Calculations on Cu<sub>2</sub>ZrTeSeS in No. 12 with r2SCAN meta-GGA yield a main component V<sub>zz</sub> of the EFG tensor at Se of -10.7 ×10²¹ V/m², a quadrupole asymmetry parameter for selenium of 0.35, a main component V<sub>zz</sub> of the EFG tensor at S of 5.00 ×10²¹ V/m², a quadrupole asymmetry parameter for sulfur of 0.51, a modulus of the sulfur nuclear quadrupole coupling e²Qq/h of 8.39 MHz and a highest zero-field quadrupole resonance frequency of the S nuclei of 4.38 MHz.

With r2SCAN meta-GGA, we obtain for MgRuTeO<sub>6</sub> in No. 102 a main component V<sub>zz</sub> of the EFG tensor at Mg of 0.65 ×10²¹ V/m², a quadrupole asymmetry parameter for magnesium of 0.23, a modulus of the magnesium nuclear quadrupole coupling e²Qq/h of 3.11 MHz, a highest zero-field quadrupole resonance frequency of the Mg nuclei of 0.922 MHz, a main component V<sub>zz</sub> of the EFG tensor at Ru of 18.0 ×10²¹ V/m² and a quadrupole asymmetry parameter for ruthenium of 0.09.

With r2SCAN meta-GGA, we obtain for RbPbNbO4 in P21/m a main component V<sub>zz</sub> of the EFG tensor at Rb of -4.38 ×10²¹ V/m², a quadrupole asymmetry parameter for rubidium of 0.21, a modulus of the rubidium nuclear quadrupole coupling e²Qq/h of 14.1 MHz, a highest zero-field quadrupole resonance frequency of the Rb nuclei of 7.12 MHz, a main component V<sub>zz</sub> of the EFG tensor at Pb of -34.8 ×10²¹ V/m² and a quadrupole asymmetry parameter for lead of 0.57.

Calculations on Zr<sub>6</sub>Co<sub>16</sub>Al<sub>7</sub> in No. 225 with r2SCAN meta-GGA yield a main component V<sub>zz</sub> of the EFG tensor at Zr of 5.90 ×10²¹ V/m², a quadrupole asymmetry parameter for zirconium of 0.09, a modulus of the zirconium nuclear quadrupole coupling e²Qq/h of 25.1 MHz and a highest zero-field quadrupole resonance frequency of the Zr nuclei of 7.52 MHz.